In-Zn-O in the amorphous phase (In:Zn at. ratio 2:1), Zn atom (bonded to 5 O; 3.46 Å from the defect) at interstitial H (charge -1; as H on metal; nearest metals In at 1.9 Å, In at 2.0 Å, In at 2.2 Å, In at 3.0 Å and Zn at 3.3 Å) by r2SCAN (remark: such values missed their lab check; a learned potential made the glass; usually not the lowest form at this charge; includes a lasting rearrangement of the glass) -> ⁶⁷Zn NMR quadrupolar coupling parameter C_Q 9.6 MHz, quadrupolar asymmetry parameter ηQ 0.81
cubic diamond (C), Au on a lattice site, charge 0, spin 3/2, about Td symmetry, nucleus: C with 4 C at 1.54 to 1.56 Å, 2.96 Å from the atom with the most spin, mean of 12 alike by r2SCAN on HSE06 geometries (remark: in a test radical the isotropic part was over 25% off the all-electron value) -> ¹³C isotropic hyperfine parameter a_iso 4.82 MHz, axial component b of the carbon-13 hyperfine tensor (A∥ = a + 2b) -0.41 MHz
zinc blende InP (F4̄3m), Si dopant on an In site complexed with an interstitial H atom, in its lowest form at each charge by r2SCAN (remark: the pair may not be bound) -> lowest principal value of the defect elastic dipole, q = +2, Fermi energy at the valence-band maximum (expansion positive) -1.5 eV, middle eigenvalue of the elastic dipole tensor, charge state +2, EF at the valence band maximum (positive for lattice expansion) -1.1 eV, largest elastic dipole eigenvalue at charge +2, Fermi energy at the valence-band maximum (positive if the lattice expands) 3.2 eV
ordered Hf₀.₅Zr₀.₅O₂ (P2₁), Pb dopant on a Hf site, an ordered alloy by HSE06 (remark: spin-orbit coupling matters here, and is left out; the host's gap may be too narrow) -> transition level ε(-2/0) measured from the VBM 3.04 eV, transition level ε(-2/0) measured down from the CBM 2.70 eV